Calculated properties

formula & symmetry & case & method & remark & surface formation energy [J m-2] \\
\hline
zircon-type HfSiO$_{4}$ & - & (110) slab, 4.7 Å thick film & DFT-PBE & doubtful: it includes the strain energy of another functional's geometry & 1.20 \\
NiPd & P-3m1 & (10-10) surface, 4.7 Å film & DFT-PBE & - & 1.42 \\
Ni2Si & Pnma & (010) surface, 7.4 Å film & PET-OMat-S (machine-learned potential) & - & 2.01 \\
B1 SrTe & - & (110) slab, 11.7 Å thick film & PW91 & doubtful: it includes the strain energy of another functional's geometry & 0.58 \\
GeSi$_{2}$C$_{2}$Sn & P3m1, trigonal & (11-20) slab, 3.5 Å thick film & PET-OMat-S (machine-learned potential) & - & 0.66 \\
Ga3Al3As2PSb3 & P31m & (10-10) surface, 18.8 Å film & PBEsol+D3 & doubtful: it includes the strain energy of another functional's geometry & 0.67 \\
half-Heusler NiZnSb & - & (110) slab, 10.3 Å thick film & DFT-PBE & doubtful: it includes the strain energy of another functional's geometry & 1.02 \\
PtNiSi & P3m1, trigonal & (11-20) slab, 3.9 Å thick film & RPBE & doubtful: it includes the strain energy of another functional's geometry & 1.63 \\
FeB-type HfSi & - & (100) slab, 13.7 Å thick film & DFT-r2SCAN & - & 2.62 \\
cubic Cs$_{3}$AlF$_{6}$ & Fm-3m, cubic & (110) slab, 6.5 Å thick film & SevenNet-l3i5 (machine-learned potential) & - & 0.25 \\
WMo$_{2}$ & I4/mmm, tetragonal & (110) slab, 11.1 Å thick film & DFT-PBEsol & - & 3.28 \\
Nb$_{2}$SiC & P4/mmm, tetragonal & (110) slab, 4.8 Å thick film & PET-OMAD-S (machine-learned potential) & - & 0.63 \\